Computed values

Q: What does PW6B95-D3(BJ)//ωB97X-D3(BJ) give for an intermediate in the gas-phase ligand-exchange reaction ReCl₅ + Al(CH₃)₃ → Re(CH₃)Cl₄ + Al(CH₃)₂Cl (2S + 1 = 3, old and new bonds coexisting) (remark: not checked against measurements; strong spin-orbit coupling is left out)?
A: The ΔH_298 with respect to the isolated reactants is -101.7 kJ mol⁻¹.

Q: What does PBEsol on r2SCAN geometries give for vacancy-assisted Os migration in Ni₂Al₃ in P-3m1, #164 (Al-site substitutional–vacancy pair, vacancy also on the Al site) (remark: the same calculation in r2SCAN missed its lab check)?
A: The Ea for diffusion at constant cv is 1.13 eV.

Q: What does rev-vdW-DF2 give for the reaction HCOOH* → COOH* + H* on Rh(111) precovered with 3.0 PF3 per nm² (1.01 nm² cell) (remark: this method missed its lab check on clean surfaces' barriers; the clean surface's value is doubtful)?
A: The difference in gas-referenced transition-state energy between the covered and clean surfaces (covered − clean) is -0.11 eV.

Task: estimate the DFT (r2SCAN) result for a H interstitial adjacent to Mg substituting for Si (Hᵢ–Mg_Si) in 4H-silicon carbide (Si k-site, spin moment 2 μB at q = +1, 1 μB at q = 0, not the ground-state structure at q = +1 but a metastable one) (remark: one charge would lose its carrier to a band).
Answer: offset ΔQ of the potential energy curve minima for charge states +1 and 0 0.72 amu^½ Å and largest atomic displacement between the +1 and 0 charge states 0.12 angstrom